formula  case  functional  remark  result
gaseous SiBr(OMe)  name: bromo(methoxo)silicon  ωB97M-V//ωB97X-D3(BJ)  -  Si-centred 3p character of the orbital holding the additional electron in the structurally relaxed anion 86 %; Br-centred 4p character of the orbital holding the additional electron in the structurally relaxed anion 6 %; √⟨r²⟩ of the excess-electron orbital at the anion's equilibrium structure 2.1 Å
a-InGaZnO (In:Ga:Zn = 1:4:1)  O atom (bonded to 1 In, 1 Ga and 2 Zn; 2.62 Å from the defect) at interstitial H (charge -1; as H on metal; nearest metals Ga at 1.6 Å, Zn at 2.5 Å, Ga at 2.7 Å, In at 2.9 Å and In at 3.3 Å)  HSE06 on r2SCAN geometries  such values missed their lab check; a learned potential made the glass; usually not the lowest form at this charge  ¹⁷O NMR quadrupolar coupling parameter C_Q -3.38 MHz
InGaZnO4 (amorphous, quench rate = 3 K/ps)  O atom (neighbours Ga at 1.84 Å (which has 4 O), Ga at 1.86 Å (4 O), In at 2.18 Å (5 O)), defect-free, melt-quenched sample 3, broadened by 1 eV, energy scale aligned to the experimental peak of ZnO  r2SCAN with a full core hole  such values missed their lab check; a learned potential made the glass  rising-edge energy at 0.25 Mb in the O K-edge absorption spectrum 532.66 eV; normalized first moment of the O K-edge XAS spectrum over 528–548 eV 538.56 eV; O K-edge NEXAFS peak position (1st of 3) 534.8 eV; energy of the 2nd of 3 maxima in the oxygen K-edge X-ray absorption spectrum 536.5 eV; position of the 3rd of 3 oxygen K-edge X-ray absorption peaks 546.6 eV
4H-SiC(11-20) with adsorbed H covering the rest of the surface  band of the Si-H stretch of SiH3 bonded to C (mixed with the Si-H stretch of SiH bonded to three C; the lower in wavenumber of 2 such; 2 modes per cell) at the reacting site after the step SiH4(g) → SiH3* + H* (at two bonded surface atoms (bare Si and bare C)), 1.1 nm² per periodic cell  PBEsol  the product may have lower forms  average length of the stretching bonds 1.506 Å